Calculated properties

When LiSi$_6$N$_4$ (Cc) (start: r²SCAN) is calculated with GW (G0W0@r2SCAN), the theoretical bandgap energy is 1.6 eV.